orthorhombic HfO2 [No. 29], H interstitial defect neighboring a substitutional Al impurity at the Hf site, charge +1, spin 1/2, about C1 symmetry, nucleus: O with 1 H at 0.98 Å, 1 Al at 1.94 Å and 2 Hf at 2.37 to 2.57 Å, 2.73 Å from the atom with the most spin | HSE06 (remark: a lower, rearranged state exists; the electron may be partly the host's own) | principal component of A(¹⁷O) with the smallest absolute value: -2.86 MHz | intermediate-magnitude principal value of the ¹⁷O hyperfine tensor: -2.94 MHz | ¹⁷O HFC principal value Aii (greatest in magnitude): -14.8 MHz | core-polarization contribution to the ¹⁷O isotropic hyperfine coupling constant: 3.02 MHz